Computed values

ωB97M-V//r2SCAN+rVV10 predicts that the reaction CH4(g) + H* → CH3* + H2(g) (exchange with a surface group; the two bonds swap partners) at a surface Si atom on H-terminated 3C-SiC(001)-(2×1) (1.52 nm² surface cell) (remark: not checked against measurements) has an activation barrier (from the adsorbed state) of 3.54 eV, a transition-state energy (relative to the separated reactants) of 3.41 eV, a reverse barrier (from the adsorbed products) of 3.15 eV and an overall barrier (largest rise from any state to a later one, desorption included) of 3.54 eV.